{"formula": "orthorhombic Mn2GdO5", "xc": "r²SCAN", "bulk modulus B_0 [GPa]": 178}
{"formula": "Mo6LiS8", "sg": "R-3, no. 148", "xc": "r²SCAN", "mass density [g/cc]": 5.10, "formation energy with respect to competing phases [meV atom⁻¹]": 28, "cohesive energy of the solid [eV/atom]": 4.82, "density of states at the Fermi level [per eV per atom]": 0.52}